Computed values

| formula | symmetry | system | functional | remark | result |
|---|---|---|---|---|---|
| rhombohedral Mg4RhPd2Au | R-3m | uniaxial strain ε = +1% along [0001] | r2SCAN+SOC | - | density of states within about 0.2 eV of the Fermi energy 0.402 states/eV per atom; elastic strain energy 0.783 meV/atom; uniaxial tensile stress (negative in compression) 1.608 GPa |
| Al3PTe2 | I4/mmm | - | r2SCAN | doubtful: this method may have relaxed the cell to another structure than the given one; without LO-TO splitting | highest Γ-point phonon frequency 416 cm^-1 |